First-principles data

With HSE06, we obtain for interstitial O near the interface of SiO2 on Si0.5Ge0.5(001) strained to Si (0.8 Å into the Si0.5Ge0.5 from interface 2, bonded to 2 Si at charge 0, bonded to 2 Si at charge -2) (remark: one site in one model; one charge is only metastable; its rebonding leaves an atom further out short of a bond; its depth differs with its charge; this method missed its lab check) a vertical CTL from q = -1 to q = -2 with respect to the Si0.5Ge0.5 VBM of 0.93 eV, a relaxation energy after the vertical transition from charge -1 to -2 of 0.09 eV and a mass-weighted atomic displacement on charge capture or emission, ΔQ (-1/-2) of 2.0 amu^½ Å.